Calculated properties

With r²SCAN, we obtain for Zr₆MnFe₅ [Immm] an average on-site plus induced spin moment μs per Mn of 2.89 μ_B.
With r²SCAN, we obtain for AgTi₂S₄ [C2/m] an average on-site plus induced spin moment μs per Ti of 0.26 μ_B.
Calculations on V₂Pt [Fmmm] with r²SCAN (remark: The state that began with all its spins parallel has moments of quite other sizes, and lies 0.67 meV per spin above this order in r2SCAN, which is far less than in the model. So its spins don't follow the model, and none of these values can be relied on) yield an average on-site plus induced spin moment μs per V of 0.82 μ_B.
Calculations on Sr₂ZnRuO₅ [Cmc2₁] with r²SCAN yield an average on-site plus induced spin moment μs per Ru of 2 μ_B.
Calculations on Sc₅FeCu₄ [P4/mmm] with r²SCAN yield an average on-site plus induced spin moment μs per Fe of 1.31 μ_B.
Calculations on Cu2Fe2Ge4O13 [P21/m] with r²SCAN yield an average on-site plus induced spin moment μs per Cu of 0.94 μ_B and an average on-site plus induced spin moment μs per Fe of 4.93 μ_B.
Calculations on TiMn [Pm3̄m] with r²SCAN yield an average on-site plus induced spin moment μs per Mn of 1.39 μ_B.
Calculations on TiVWMn [F4̄3m] with r²SCAN yield an average on-site plus induced spin moment μs per V of 1.39 μ_B and an average on-site plus induced spin moment μs per Mn of 0.97 μ_B.
Calculations on EuAg [Pnma] with r2SCAN+U yield an average on-site plus induced spin moment μs per Eu of 7.38 μ_B.
Calculations on BaMnRhO₆ [P312] with r²SCAN yield an average on-site plus induced spin moment μs per Mn of 2.51 μ_B and an average on-site plus induced spin moment μs per Rh of 2.51 μ_B.
With r²SCAN, we obtain for Ba2FeO4 [I4/mmm] an average on-site plus induced spin moment μs per Fe of 3.94 μ_B.
Calculations on MnIrO6 [C2] with r²SCAN yield an average on-site plus induced spin moment μs per Mn of 2.37 μ_B and an average on-site plus induced spin moment μs per Ir of 0.81 μ_B.
Calculations on 12H-Na₂Ba₆Cr₂Ru₂O₁₇ with r²SCAN yield an average on-site plus induced spin moment μs per Cr of 0.98 μ_B and an average on-site plus induced spin moment μs per Ru of 2.8 μ_B.
With r²SCAN, we obtain for NiCo₄S₈ [F4̄3m] (remark: The state that began with all its spins parallel has lost its moments, and lies 3.7 meV per spin above this order in r2SCAN, which is far less than parallel spins do in the model. So its spins don't follow the model, and none of these values can be relied on) an average on-site plus induced spin moment μs per Ni of 0.77 μ_B.
Calculations on beta-NiS with r²SCAN (remark: The state that began with all its spins parallel has lost its moments, and lies 4.7 meV per spin above this order in r2SCAN, which is far less than parallel spins do in the model. So its spins don't follow the model, and none of these values can be relied on) yield an average on-site plus induced spin moment μs per Ni of 0.63 μ_B.
Calculations on Y6RuSn2 [P-62m] with r²SCAN yield an average on-site plus induced spin moment μs per Ru of 0.22 μ_B.
With r2SCAN+rVV10, we obtain for GdZnInSe₃ [Cmcm] an average on-site plus induced spin moment μs per Gd of 7 μ_B.